Computed values

Q: What does r2SCAN meta-GGA give for Ti4CoCu3 in I4mm (-1.6% biaxial strain in the (001) plane)?
A: The average volume per atom is 13.7 Å³ per atom.